With ωB97X-D3(BJ), we obtain for the gas-phase protolysis BBr3 + CH3CH2OH → BBr2OCH2CH3 + HBr an entropy change from separated reactants to the transition state on the singlet potential energy surface at 298 K and 1 bar of -163.3 J/(mol K) and a zero-point vibrational energy contribution to the enthalpy of activation from separated reactants along the singlet path of -6.2 kJ/mol.

With ωB97X-D3(BJ), we obtain for the gas-phase oxidative addition Ir(MeC(NMe)2)(CO) + CH₃CH₂I → Ir(MeC(NMe)2)(C₂H₅)I(CO) (Me-amd: N,N'-dimethylacetamidinate) an entropy change from separated reactants to the transition state on the singlet potential energy surface at 298 K and 1 bar of -191.8 J/(mol K) and a zero-point vibrational energy contribution to the enthalpy of activation from separated reactants along the singlet path of -0.8 kJ/mol.

Calculations on the homogeneous gas-phase protolytic reaction between SiH₂I₂ and HN(CH₃)₂ producing SiHI₂N(CH₃)₂ and H₂ with ωB97X-D3(BJ) yield an entropy change from separated reactants to the transition state on the singlet potential energy surface at 298 K and 1 bar of -171.5 J/(mol K) and a zero-point vibrational energy contribution to the enthalpy of activation from separated reactants along the singlet path of -7.1 kJ/mol.

Calculations on the gas-phase ligand exchange Ru(CH3)Cp(CO)2 + SiH3N(CH3)2 → Ru(N(CH3)2)Cp(CO)2 + SiH3CH3 with ωB97X-D3(BJ) yield an entropy change from separated reactants to the transition state on the singlet potential energy surface at 298 K and 1 bar of -212.8 J/(mol K) and a zero-point vibrational energy contribution to the enthalpy of activation from separated reactants along the singlet path of 4.9 kJ/mol.